DFT results

MgSO$_4$ [I4$_1$/amd], (110) facet, 11.6 Å thick by r²SCAN+rVV10 -> electron affinity χ 2.27 eV
CdBe$_2$Se$_3$ [Fdd2], (010) facet, 11.6 Å thick by r2SCAN -> electron affinity χ 3.09 eV
NiInF$_6$ [R$\bar{3}$], (10$\bar{1}$0) facet, 7.3 Å thick by r2SCAN -> electron affinity χ 8.58 eV
Zn$_3$CdS$_2$Te$_2$ [P3m1], (11$\bar{2}$0) facet, 4.1 Å thick by LDA -> electron affinity χ 3.40 eV
AlGa$_3$PAs$_3$ [P3m1], (11$\bar{2}$0) facet, 5.9 Å thick by r2SCAN -> electron affinity χ 4.48 eV
ScKSe$_2$ [R3m], (11$\bar{2}$0) facet, 9.8 Å thick by mBEEF -> electron affinity χ 2.77 eV
Al$_2$InScN$_4$ [P3m1], (11$\bar{2}$0) facet, 6.6 Å thick by r2SCAN -> electron affinity χ 3.08 eV
SiSn [P-3m1], (10-10) surface, 7.3 Å film, hydrogen-capped by LDA -> electron affinity χ 3.73 eV